{"compound": "gaseous Y(NH2)2⁺", "system": "singlet, cation of: diamidoyttrium", "method": "ωB97X-D3(BJ)", "r(Y-N) (center to ligand) [Å]": 2.064, "angle between two Y–N bonds [degrees]": 109}
{"compound": "gaseous Y(iPr-fmd)3", "system": "iPr-fmd: N,N'-diisopropylformamidinato", "method": "PBE0-D3(BJ)", "coordination bond length Y-N, central atom to ligand [Å]": 2.355, "IAO atomic charge at the Y center [e]": 1.30, "QTAIM atomic charge q(Y) at the central atom [e]": 2.24}